First-principles data

Crystal; Method; Remark; Result
Ibam V6Si5(010)/P-31m CdAs2O6(10-10) interface; r2SCAN+rVV10; this method failed a lab check: work of separation; work of interfacial separation 3.96 J/m^2
I-42d CdSiAs2(110) on I-42d AgGaS2(110), fit 2; r2SCAN+rVV10; -; "work of separation (WoS) 0.65 J/m^2; minimum distance across the interface 2.22 Å; interface dipole -0.21 eV"
Pnnm Pd2B(010)/I-42d CuInS2(110) interface; r2SCAN+rVV10; this method failed a lab check: work of separation; work of interfacial separation 1.39 J/m^2
Fm-3m Co2FeAl(100) on I-42m Cu2ZnGeSe4(001); r2SCAN+rVV10; this method failed a lab check: work of separation; work of interfacial separation 2.16 J/m^2
Pnma CoB(210)/Fm-3m Mg2Sn(110) interface; r2SCAN+rVV10; this method failed a lab check: work of separation; work of interfacial separation 2.24 J/m^2
P4/nmm LaCuOSe(102)/I4/mmm Ba2ZnN2(001) interface; r2SCAN+rVV10; -; "work of interfacial separation 1.19 J/m^2; minimum interfacial distance 1.95 Å; interface dipole 1.85 eV"
F-43m InAs(110)/Pnma GeS(100) interface; r2SCAN+rVV10; -; "work of interfacial separation 0.32 J/m^2; minimum interfacial distance 3.11 Å; interface dipole -0.01 eV"
P42/mnm RuO2(100) on Pnma CaSnO3(100); r2SCAN+rVV10; this method failed a lab check: work of separation; work of interfacial separation 2.46 J/m^2
Pnma CaH2(011)/Ia-3 La2O3(110) interface; r2SCAN+rVV10; -; "work of interfacial separation 1.37 J/m^2; minimum interfacial distance 2.27 Å; interface dipole 1.67 eV"
Fddd Sc2Se3(001)/Ia-3 La2O3(110) interface; r2SCAN+rVV10; -; "work of interfacial separation 1.20 J/m^2; minimum interfacial distance 1.91 Å; interface dipole 2.07 eV"
I41/amd Sn(110)/Pmmn Cu3Sn(021) interface; r2SCAN+rVV10; -; "work of interfacial separation 1.48 J/m^2; minimum interfacial distance 2.58 Å; interfacial contact potential 0.03 eV"
C2/m TaSb2(20-1)/R-3m Sb(0001) interface; r2SCAN+rVV10; -; "work of interfacial separation 0.52 J/m^2; minimum interfacial distance 2.90 Å; interfacial contact potential 0.61 eV"
Immm CsS(011)/Pnma CaSc2O4(001) interface; r2SCAN+rVV10; -; "work of interfacial separation 0.56 J/m^2; minimum interfacial distance 2.77 Å; interface dipole -1.52 eV"
I4/m Nb5Se4(100)/Pna21 BeSiN2(010) interface; r2SCAN+rVV10; this method failed a lab check: work of separation; work of interfacial separation 0.63 J/m^2
R-3m PtTe(0001)/Cmcm ZrTe5(010) interface; r2SCAN+rVV10; -; "work of interfacial separation 0.24 J/m^2; minimum interfacial distance 3.72 Å; interfacial contact potential 0.29 eV"
Pnnm CaCl2(010)/Pm-3m Ca3PN(100) interface; r2SCAN+rVV10; -; "work of interfacial separation 0.91 J/m^2; minimum interfacial distance 2.14 Å; interface dipole 1.09 eV"
P63/mmc NiAs(10-10) on F-43m GaSb(110); r2SCAN+rVV10; this method failed a lab check: work of separation; work of interfacial separation 0.80 J/m^2
Fm-3m Rh(111) on P63/mmc Ru(0001); r2SCAN+rVV10; -; "work of interfacial separation 5.88 J/m^2; minimum interfacial distance 2.65 Å; interfacial contact potential 0.08 eV"
Pnma Co2Si(001)/Pnma LaYO3(001) interface; r2SCAN+rVV10; this method failed a lab check: work of separation; work of interfacial separation 2.03 J/m^2
scheelite-type CaWO4(001)/W(110) interface; r2SCAN+rVV10; this method failed a lab check: a work of adhesion's change between two substrates; "work of separation (WoS) 1.53 J/m^2; metal–substrate work of adhesion Wa (not exceeding 2σ_metal) 1.53 J/m^2; equilibrium wetting angle θeq 128 degrees"
Fm-3m SrO(100)/P63/mmc GaS(0001) interface; r2SCAN+rVV10; -; "work of interfacial separation 0.31 J/m^2; minimum interfacial distance 3.30 Å; interface dipole -0.36 eV"
P4/mmm BaNb4O6(001)/Fm-3m PbSe(100) interface; r2SCAN+rVV10; this method failed a lab check: work of separation; work of interfacial separation 1.29 J/m^2
F-43m BAs(111)B/R-3m RbHoS2(0001) interface; r2SCAN+rVV10; -; "work of interfacial separation 0.45 J/m^2; minimum interfacial distance 3.46 Å"
rhombohedral perovskite-type LaAlO3(10−14)/Cd(0001) interface; r2SCAN+rVV10; this method failed a lab check: a work of adhesion's change between two substrates; "work of separation (WoS) 0.62 J/m^2; metal–substrate work of adhesion Wa (not exceeding 2σ_metal) 0.62 J/m^2; equilibrium wetting angle θeq 69 degrees"